PBE run on OsInGa2 (space group #136) finished: calculated density = 9.36 g/cm^3, E_hull (compound itself excluded from the hull) = 69 meV per atom, energy of cohesion = 4.09 eV atom⁻¹, D(EF) = 0.02 per eV per atom
r2SCAN run on CaEu2(PO4)2 (space group R-3m) finished: calculated density = 5.52 g/cm^3, energy of cohesion = 5.86 eV atom⁻¹
r2SCAN run on Mg2Rh3Bi (space group #71) finished: calculated density = 9.80 g/cm^3, energy of cohesion = 4.09 eV atom⁻¹, D(EF) = 0.41 per eV per atom
r2SCAN+U run on rutile iron dioxide finished: calculated density = 4.81 g/cm^3
r2SCAN+rVV10 run on Cs2AgBSe4 (space group #5) finished: calculated density = 4.50 g/cm^3, energy of cohesion = 3.44 eV atom⁻¹
r2SCAN+rVV10 run on Rb3TlAsTe4 (space group P3) finished: calculated density = 4.88 g/cm^3, E_hull (compound itself excluded from the hull) = 42 meV per atom, energy of cohesion = 2.71 eV atom⁻¹
r2SCAN+rVV10 run on Ca4La2CTe5 (space group P-3m1) finished: calculated density = 5.03 g/cm^3, E_hull (compound itself excluded from the hull) = 69 meV per atom, energy of cohesion = 4.71 eV atom⁻¹
r2SCAN run on RhCd (space group #221) finished: calculated density = 10.98 g/cm^3, E_hull (compound itself excluded from the hull) = 36 meV per atom, energy of cohesion = 3.37 eV atom⁻¹, D(EF) = 0.60 per eV per atom
r2SCAN run on IrZn (space group #166) finished: calculated density = 15.28 g/cm^3, energy of cohesion = 4.38 eV atom⁻¹, D(EF) = 0.72 per eV per atom
r2SCAN run on Sr2CuTiO5 (space group P4/mmm) finished: calculated density = 5.30 g/cm^3, E_hull (compound itself excluded from the hull) = 32 meV per atom, energy of cohesion = 5.68 eV atom⁻¹
r2SCAN+rVV10 run on rock-salt scandium monoselenide (space group #225) finished: calculated density = 5.11 g/cm^3, energy of cohesion = 5.29 eV atom⁻¹, D(EF) = 0.585 per eV per atom
r2SCAN+U run on CrWF6 (space group #225) finished: calculated density = 4.66 g/cm^3
r2SCAN+rVV10 run on K2HgRuCl6 (space group #225) finished: calculated density = 3.74 g/cm^3, E_hull (compound itself excluded from the hull) = 134 meV per atom, energy of cohesion = 3.01 eV atom⁻¹, D(EF) = 0.15 per eV per atom
r2SCAN+U run on Tl2MoF6 (space group #139) finished: calculated density = 6.35 g/cm^3, E_hull (compound itself excluded from the hull) = 29 meV per atom
r2SCAN run on NaPt4Si3 (space group #123) finished: calculated density = 11.44 g/cm^3, E_hull (compound itself excluded from the hull) = 14 meV per atom, energy of cohesion = 5.45 eV atom⁻¹, D(EF) = 0.30 per eV per atom
PBE run on Fe2CoZnC (space group #123) finished: calculated density = 7.76 g/cm^3, E_hull (compound itself excluded from the hull) = 50 meV per atom, energy of cohesion = 4.76 eV atom⁻¹, D(EF) = 0.68 per eV per atom
r2SCAN run on Na2LiAlH6 (space group #14) finished: calculated density = 1.47 g/cm^3, E_hull (compound itself excluded from the hull) = -14 meV per atom, energy of cohesion = 2.44 eV atom⁻¹; vs lab value: Na2LiAlH6 (Fm-3m): density 1.405 g/cm³
r2SCAN run on Th7Ir3 (space group #186) finished: calculated density = 13.19 g/cm^3, E_hull (compound itself excluded from the hull) = -50 meV per atom, energy of cohesion = 7.00 eV atom⁻¹, D(EF) = 1.06 per eV per atom
r2SCAN+rVV10 run on Rb2LiVCl6 (space group #164) finished: calculated density = 2.98 g/cm^3, E_hull (compound itself excluded from the hull) = -14 meV per atom, energy of cohesion = 3.70 eV atom⁻¹
r2SCAN run on Mn4Zn3Al (space group #229) finished: calculated density = 6.42 g/cm^3, energy of cohesion = 2.74 eV atom⁻¹, D(EF) = 0.515 per eV per atom
r2SCAN run on Ca2ZrO4 (space group #36) finished: calculated density = 4.22 g/cm^3, E_hull (compound itself excluded from the hull) = 47 meV per atom, energy of cohesion = 6.48 eV atom⁻¹
r2SCAN run on Ag2FeO2 (space group #164) finished: calculated density = 7.55 g/cm^3, E_hull (compound itself excluded from the hull) = 27 meV per atom, energy of cohesion = 4.09 eV atom⁻¹, D(EF) = 0.23 per eV per atom
r2SCAN+rVV10 run on Li6CS (space group P4/mmm) finished: calculated density = 1.66 g/cm^3, E_hull (compound itself excluded from the hull) = 292 meV per atom, energy of cohesion = 2.87 eV atom⁻¹
r2SCAN run on SrAu2O2 (space group #141) finished: calculated density = 9.73 g/cm^3, E_hull (compound itself excluded from the hull) = 158 meV per atom, energy of cohesion = 4.10 eV atom⁻¹